Simulation summary

MS2 predicts that a (1 0 0)-oriented NaAlGe surface (No. 129) (8.4-Å-thick slab) (remark: doubtful: it includes the strain energy of another functional's geometry) has a γ_surf of 0.63 J/m².
SevenNet-l3i5 (machine-learned potential) predicts that a (10-10)-oriented CoNiSi4 surface (No. 166) (5.4-Å-thick slab) has a γ_surf of 1.61 J/m².
PET-OMat-S (machine-learned potential) predicts that a (1 1 0)-oriented Cu surface (9.0-Å-thick slab) has a γ_surf of 1.71 J/m². When Cu (Fm-3m) is measured, the mean surface energy is 1.65 J/m² (solid-vapor).
DFT-PBE gives a (0 1 0)-oriented ordered MgS0.5Te0.5 surface (No. 8) (6.5-Å-thick slab) a γ_surf of 0.36 J/m².
DFT-r2SCAN gives the (001) surface of InCl (Cmcm) (6.7 Å film) a γ_surf of 0.16 J/m².
PET-OMAD-S (machine-learned potential) gives a (0 0 1)-oriented rock-salt KF surface (13.5-Å-thick slab) a γ_surf of 0.19 J/m².
DFT-PBEsol gives a (1 0 0)-oriented LaAgSb2 surface (No. 129) (6.6-Å-thick slab) a γ_surf of 1.05 J/m².
DFT-PBEsol gives a (0 1 0)-oriented Ag2Se surface (No. 63) (11.6-Å-thick slab) a γ_surf of 0.22 J/m².
WC gives the (111) surface of Co (Fm-3m) (10.0 Å film) (remark: doubtful: it includes the strain energy of another functional's geometry) a γ_surf of 2.44 J/m². In the lab, Co (Fm-3m) shows a mean surface energy of 1.95 J/m² (solid-vapour, near melting point).
DFT-PBEsol gives the (010) surface of SnGeSeTe (Cm) (4.2 Å film) a γ_surf of 0.25 J/m².
DFT-PBE predicts that the (10-10) surface of W2MoN3 (P-62m) (17.2 Å film) has a γ_surf of 1.92 J/m².
DFT-PBEsol gives the (11-20) surface of Cd2SeTe (P3m1) (4.5 Å film) a γ_surf of 0.23 J/m².
MACE-MPA-0 (machine-learned potential) gives the (110) surface of Heusler Co2MnGa (Fm-3m) (6.1 Å film) a γ_surf of 1.97 J/m².
revTPSS gives a (11-20)-oriented PbSnSSe surface (No. 160) (8.4-Å-thick slab) (remark: doubtful: it includes the strain energy of another functional's geometry) a γ_surf of 0.25 J/m².
SevenNet-l3i5 (machine-learned potential) gives a (1 1 1)-oriented antifluorite Mg2Sn surface (No. 225) (7.8-Å-thick slab) a γ_surf of 0.35 J/m².
SevenNet-l3i5 (machine-learned potential) gives a (0 1 0)-oriented HfSnO4 surface (No. 14) (9.6-Å-thick slab) a γ_surf of 1.21 J/m².
DFT (LDA) predicts that a (1 0 1)-oriented tetragonal InTe surface (11.0-Å-thick slab) (remark: doubtful: it includes the strain energy of another functional's geometry) has a γ_surf of 0.41 J/m².
DFT-PBE predicts that a (1 0 0)-oriented Ga3As2Sb surface (No. 119) (8.2-Å-thick slab) (remark: doubtful: it includes the strain energy of another functional's geometry) has a γ_surf of 0.47 J/m².
MACE-MPA-0 (machine-learned potential) predicts that a (0 1 0)-oriented PdPt5Ge3 surface (No. 38) (11.6-Å-thick slab) has a γ_surf of 1.22 J/m².
DFT-PBEsol gives a (10-10)-oriented HfN surface (No. 194) (5.4-Å-thick slab) a γ_surf of 2.34 J/m².
DFT-r2SCAN predicts that a (11-20)-oriented In2Bi surface (No. 187) (8.1-Å-thick slab) (remark: doubtful: it includes the strain energy of another functional's geometry) has a γ_surf of 0.31 J/m².
DFT (LDA) predicts that a (1 0 0)-oriented YScAlN3 surface (No. 12) (4.8-Å-thick slab) (remark: doubtful: it includes the strain energy of another functional's geometry) has a γ_surf of 2.65 J/m².
rVV10 gives the (11-20) surface of RuIr (P-6m2) (5.5 Å film) (remark: doubtful: it includes the strain energy of another functional's geometry) a γ_surf of 3.40 J/m².
DFT-r2SCAN predicts that the (100) surface of AlGa2N3 (Imm2) (9.5 Å film) has a γ_surf of 2.20 J/m².
WC predicts that the (001) surface of rock-salt TiN (Fm-3m) (8.4 Å film) (remark: doubtful: it includes the strain energy of another functional's geometry) has a γ_surf of 1.55 J/m².
DFT-PBEsol predicts that a (1 0 0)-oriented ordered Zr0.5Hf0.5O2 surface (No. 119) (4.0-Å-thick slab) (remark: doubtful: it includes the strain energy of another functional's geometry) has a γ_surf of 0.90 J/m².
DFT-PBEsol predicts that a (11-20)-oriented CoAl3 surface (No. 166) (5.6-Å-thick slab) has a γ_surf of 1.57 J/m².
vdW-DF-cx gives a (0 0 1)-oriented HfO2 surface (No. 61) (10.1-Å-thick slab) (remark: doubtful: it includes the strain energy of another functional's geometry) a γ_surf of 2.01 J/m².
DFT-PBE gives a (0 0 1)-oriented orthorhombic MnP surface (5.8-Å-thick slab) a γ_surf of 1.95 J/m².
DFT-PBEsol predicts that a (0 1 0)-oriented Cs2AuCuO2 surface (No. 12) (11.6-Å-thick slab) has a γ_surf of 0.21 J/m².
DFT-PBE gives a (11-20)-oriented HfWN2 surface (No. 187) (4.4-Å-thick slab) a γ_surf of 2.48 J/m².
PET-OMAD-S (machine-learned potential) gives a (1 0 0)-oriented Mo2Re surface (No. 69) (7.8-Å-thick slab) a γ_surf of 3.49 J/m².